Calculated properties

RuCl4* → RuCl3* + Cl* on Ru(0001) precovered with 13.8 Al/nm², lateral cell area: 1.02 nm² by harmonic transition-state theory on optB88-vdW//rev-vdW-DF2 (remark: the same calculation in rev-vdW-DF2 missed its lab check on clean surfaces' barriers; may be too fast, as any rise to the separated fragments isn't counted; further bonds break past the saddle) => log10 of the forward rate constant in s⁻¹ at 200 °C 9.2, log10 of the forward rate constant in s⁻¹ at 300 °C 9.9, log10 of the forward rate constant in s⁻¹ at 400 °C 10.4, log10 of the reaction probability per gas-surface collision at 300 °C 0.0
the reaction MoOCl4* → MoOCl3* + Cl* on Mo(321) precovered with 7.2 CH3 per nm², 1.11 nm² cell by harmonic transition-state theory on optB88-vdW//rev-vdW-DF2 (remark: the same calculation in rev-vdW-DF2 missed its lab check on clean surfaces' barriers; the layer rearranges into a higher form than its reference, and a lower one may exist; the saddle has no imaginary mode on a rigid slab; the search may have missed a lower arrangement of the layer; may be too fast, as any rise to the separated fragments isn't counted) => log10 of the forward rate constant in s⁻¹ at 200 °C 10.1, log10 of the forward rate constant in s⁻¹ at 300 °C 10.6, log10 of the forward rate constant in s⁻¹ at 400 °C 11.0
SiHCl* dissociation to SiH* + Cl* at the (100) surface of rhodium by harmonic transition-state theory on r2SCAN+rVV10//rev-vdW-DF2 (remark: the same calculation in rev-vdW-DF2 missed its lab check on barriers; the saddle is mainly another motion than the bond's breaking) => log10 of the forward rate constant in s⁻¹ at 200 °C 12.3, log10 of the forward rate constant in s⁻¹ at 300 °C 12.3, log10 of the forward rate constant in s⁻¹ at 400 °C 12.2, log10(k_rev/s⁻¹) at 300 °C, per site at unit coverages -0.1
reaction Ir(acac)(CO)2* + O* → Ir(acac)(CO)* + CO2* on Ir(111) precovered with 7.4 O per nm², 1.61 nm² cell, acac: acetylacetonate by harmonic transition-state theory on r2SCAN+rVV10//rev-vdW-DF2 (remark: the same calculation in rev-vdW-DF2 missed its lab check on clean surfaces' barriers; the barrier may be too low, as DFT didn't follow the whole path; may be too fast, as any rise to the separated fragments isn't counted) => log10(kf/s⁻¹) at 200 °C, per site at unit coverages -5.2, log10(kf/s⁻¹) at 300 °C, per site at unit coverages -1.7, log10(kf/s⁻¹) at 400 °C, per site at unit coverages 0.7